Compound, Case, Method, Remark, Result
gas-phase dissociation Al(NMe2)2 → Al(NMe2) + NMe2, -, r2SCAN-D4//ωB97X-D3(BJ), not checked against measurements, 0 K bond dissociation energy 2.06 eV
graphite (0001), "one impact of a neutral 36 eV Ar atom, incident along the normal, on a line that passes 0.08 Å from C at the top and 1.36 Å from C at the top, slab at 0 K, depths below the host's highest atom, negative above it", r2SCAN molecular dynamics, "one trajectory, not a mean", instantaneous penetration depth of the projectile at 65.7 fs -0.58 angstrom; instantaneous penetration depth of the projectile at 78.4 fs -1.21 angstrom; instantaneous penetration depth of the projectile at 88 fs -1.84 angstrom; instantaneous penetration depth of the projectile at 97.8 fs -2.49 angstrom
amorphous Ga-Zn-O with Ga:Zn = 2:1, "O atom (bonded to 3 Ga; 3.79 Å from the defect) at interstitial H (charge -1; as a hydroxyl; nearest metals Ga at 2.5 Å, Ga at 2.5 Å, Zn at 2.6 Å, Zn at 2.7 Å and Ga at 3.1 Å)", r2SCAN, "not checked against measurements; a learned potential made the glass; metals trap two of the electrons, and in HSE06 such forms are almost never as stable as charge +1; includes a lasting rearrangement of the glass; without the cell's charged background, about 0.2 eV higher per unit of positive charge; with the core hole its sign may differ", initial-state O 1s core-level shift (CLS) from the mean O binding energy in the defect-free film 0.27 eV; initial-state O 1s core-level binding energy shift relative to the same atom in the defect-free structure -0.24 eV
gas-phase reaction Nb(O)Me3 → Nb(O)Me2 + Me, -, PBE0-D3(BJ), not checked against measurements; a structure keeps a stray imaginary mode, "bond dissociation enthalpy, ΔH_298 297.1 kJ/mol; entropy change of the reaction at 298 K and 1 bar 147 J/(mol K)"